formula  symmetry  case  method  result
TlNpSn2Cl8  P-1  -  r2SCAN+U  mean Bader charge (Tl) 0.79 e; mean Bader charge (Np) 2.13 e; mean Bader charge (Sn) 1.35 e; mean Bader charge (Cl) -0.70 e
Y4NiPt3  Pm  -  r²SCAN  interband ε2 (0.5 eV) 38; interband ε2 (0.75 eV) 43; interband ε2 (1 eV) 36; interband ε2 (1.25 eV) 27; interband ε2 (1.5 eV) 22; interband ε2 (2 eV) 15
FePt<sub>6</sub>Cu  P4/mmm, tetragonal  -  r²SCAN  sizes of spin moments (with spin-orbit coupling, Fe) 3.53 μB; net spin moment (with spin-orbit coupling) 4.44 μB per formula unit
Sc<sub>4</sub>RuRh<sub>2</sub>  R-3m, rhombohedral  99Ru Mössbauer spectrum  r²SCAN  isomer shift against Ru metal (Ru) -0.12 mm/s; quadrupole coupling (Ru) 0.13 mm/s; field gradient Vzz (Ru) 1.74 ×10²¹ V/m²; field gradient's asymmetry (Ru) 0.00
CuPt-type In<sub>0.5</sub>Ga<sub>0.5</sub>As  -  -  r2SCAN+rVV10  bulk modulus 65 GPa
ThCo3  R-3m  -  r²SCAN  volume 15.1 Å³ per atom
Ra2B2O5  P-1  -  r²SCAN  bulk modulus 50 GPa
Li<sub>2</sub>CaPbBr<sub>6</sub>  R3, rhombohedral  -  r2SCAN+rVV10  volume 28.1 Å³ per atom